Simulation summary

r2SCAN gives Nb₂IrB₂ [Pnnm] an average volume per atom of 12 Å³ per atom. r2SCAN gives RbPtSi [Cmce] a density ρ of 5.88 g/cm³, an energy relative to competing phases of -28 meV per atom, a cohesive energy of 4.27 eV atom⁻¹ and a density of states at the Fermi energy of 0.23 per eV per atom. r2SCAN predicts that MgAg₂Au [I4/mmm] has a density ρ of 10.45 g/cm³, an energy relative to competing phases of 40 meV per atom, a cohesive energy of 2.98 eV atom⁻¹ and a density of states at the Fermi energy of 0.27 per eV per atom. r2SCAN predicts that NdPdPt₂B [P4mm] has a ΔHf of -0.9 eV atom⁻¹.